DFT-r2SCAN predicts that a random alloy of Mg0.875Cu0.125WO4 in P2/c has a mean atomic volume of 10.9 Å3/atom.
DFT-r2SCAN gives a substitutionally disordered alloy of Y₀.₇₅Ca₀.₂₅Mo₆S₈ in R3̄ a mean atomic volume of 18.3 Å3/atom.
r2SCAN+rVV10 predicts that ilmenite O₃SnTi has a mean atomic volume of 15.2 Å3/atom.
DFT-r2SCAN predicts that a substitutionally disordered alloy of Nb₀.₅Cr₁.₅GaC in P6₃/mmc has a mean atomic volume of 12.6 Å3/atom.
DFT-r2SCAN gives S₇Sc₅ in C2/m a mean atomic volume of 19.3 Å3/atom.
DFT-r2SCAN gives a substitutionally disordered alloy of Y₀.₇₅Ta₀.₂₅B₂ in P6/mmm a mean atomic volume of 11.2 Å3/atom.
DFT-r2SCAN gives La₅Nb₂O₁₂ in C2/m a mean atomic volume of 15.6 Å3/atom.
DFT-r2SCAN predicts that a substitutionally disordered alloy of Co₂₁Ga₁.₅Ti₀.₅B₆ in Fm3̄m has a mean atomic volume of 9.7 Å3/atom.
DFT-r2SCAN gives a substitutionally disordered alloy of Mo₃Ge₀.₅Ga₀.₅ in Pm3̄n a mean atomic volume of 15.0 Å3/atom.
r2SCAN+rVV10 predicts that C₁₈H₄CuF₁₀N₂O₄ in P1̄ has a mean atomic volume of 11.3 Å3/atom.
r2SCAN+U gives a random alloy of V0.75Ga1.25O3 in C2/c a mean atomic volume of 9.9 Å3/atom.
DFT-r2SCAN predicts that a substitutionally disordered alloy of V₀.₅Ta₁.₅GaC in P6₃/mmc has a mean atomic volume of 13.6 Å3/atom.
DFT-r2SCAN predicts that Cu₂LuO₄ in C2/c has a mean atomic volume of 10.5 Å3/atom.
DFT-r2SCAN gives a substitutionally disordered alloy of Ti₂Al₀.₅Sn₀.₅C in P6₃/mmc a mean atomic volume of 14.3 Å3/atom.
r2SCAN+rVV10 predicts that SSb₂ in P3̄m1 has a mean atomic volume of 27.4 Å3/atom.
r2SCAN+rVV10 predicts that F₆MgRh in C2/m has a mean atomic volume of 12.0 Å3/atom.